Compound & Symmetry & Theory & Result \\
\hline
monoclinic VScLa2S6 & P2_1/c, no. 14 & r2SCAN & number of 3p electrons per sulfur atom in filled states 4.8; centroid of the occupied S 3p PDOS (E$_{VBM}$ = 0) -2.75 eV \\
Pt3Zn2Ga & Cmmm & r2SCAN & number of 5d electrons per platinum atom in filled states 9.2; normalized first moment of the occupied Pt 5d projected density of states about E$_F$ -3.86 eV; number of 3d electrons per zinc atom in filled states 10; normalized first moment of the occupied Zn 3d projected density of states about E$_F$ -7.74 eV; number of 4s electrons per gallium atom in filled states 1.2; normalized first moment of the occupied Ga 4s projected density of states about E$_F$ -8.10 eV \\
triclinic C$_{12}$H$_4$O$_2$S$_5$ & #2 & r²SCAN+rVV10 & number of 3p electrons per sulfur atom in filled states 3.3; centroid of the occupied S 3p PDOS (E$_{VBM}$ = 0) -5.00 eV \\
tetragonal Hf$_4$NbIn$_3$ & #123 & r2SCAN & number of 5p electrons per indium atom in filled states 2.3; normalized first moment of the occupied In 5p projected density of states about E$_F$ -3.11 eV \\
monoclinic Sc$_6$InP$_2$S$_3$ & #12 & r2SCAN & number of 3p electrons per phosphorus atom in filled states 4.1; normalized first moment of the occupied P 3p projected density of states about E$_F$ -3.42 eV; number of 3p electrons per sulfur atom in filled states 4.8; normalized first moment of the occupied S 3p projected density of states about E$_F$ -5.14 eV \\
hexagonal Hf$_5$Ir$_3$ & #193 & r2SCAN & number of 5d electrons per hafnium atom in filled states 3.0; normalized first moment of the occupied Hf 5d projected density of states about E$_F$ -2.61 eV; number of 5d electrons per iridium atom in filled states 7.9; normalized first moment of the occupied Ir 5d projected density of states about E$_F$ -3.40 eV \\
orthorhombic La$_3$YP$_4$ & #65 & r²SCAN+rVV10 & number of 5d electrons per lanthanum atom in filled states 1.9; number of 4f electrons per lanthanum atom in filled states 0.2; normalized first moment of the occupied La 4f projected density of states about E$_F$ -1.22 eV; number of 4d electrons per yttrium atom in filled states 1.8; number of 3p electrons per phosphorus atom in filled states 4.0; normalized first moment of the occupied P 3p projected density of states about E$_F$ -1.63 eV \\
RuRhSn4 & I4/mcm & r2SCAN & number of 5p electrons per tin atom in filled states 2.5; normalized first moment of the occupied Sn 5p projected density of states about E$_F$ -3.69 eV \\
trigonal InSnAsSe & #156 & r²SCAN+rVV10 & number of 5s electrons per indium atom in filled states 1.1; centroid of the occupied In 5s PDOS (E$_{VBM}$ = 0) -6.31 eV; number of 5p electrons per indium atom in filled states 1.6; number of 5s electrons per tin atom in filled states 1.3; centroid of the occupied Sn 5s PDOS (E$_{VBM}$ = 0) -7.98 eV; number of 5p electrons per tin atom in filled states 2.4 \\
carlfriesite (CaTe$_3$O$_8$) & - & r2SCAN & number of 5s electrons per tellurium atom in filled states 1.2; centroid of the occupied Te 5s PDOS (E$_{VBM}$ = 0) -8.77 eV; number of 5p electrons per tellurium atom in filled states 1.6; centroid of the occupied Te 5p PDOS (E$_{VBM}$ = 0) -4.89 eV; number of 2p electrons per oxygen atom in filled states 5.0; centroid of the occupied O 2p PDOS (E$_{VBM}$ = 0) -2.82 eV \\
MgTi2Ir5B2 & P4/mbm & r2SCAN & number of 3d electrons per titanium atom in filled states 2.8; normalized first moment of the occupied Ti 3d projected density of states about E$_F$ -2.84 eV; number of 5d electrons per iridium atom in filled states 8.0; normalized first moment of the occupied Ir 5d projected density of states about E$_F$ -4.07 eV; number of 2p electrons per boron atom in filled states 2.6; normalized first moment of the occupied B 2p projected density of states about E$_F$ -6.00 eV \\
Sr2EuSbO6 & P21/c & r2SCAN & number of 5p electrons per antimony atom in filled states 1.1; centroid of the occupied Sb 5p PDOS (E$_{VBM}$ = 0) -4.56 eV; number of 2p electrons per oxygen atom in filled states 5.1; centroid of the occupied O 2p PDOS (E$_{VBM}$ = 0) -2.27 eV \\